Within PET-MAD-S 1.6 (machine-learned potential), Hf3Ti2W in Cmmm (remark: doubtful: the cell and its end members may not have kept one structure) is found to have an excess enthalpy over a mechanical mixture of Cmmm Ti5W and Cmmm Hf5W of 37.75 meV/atom.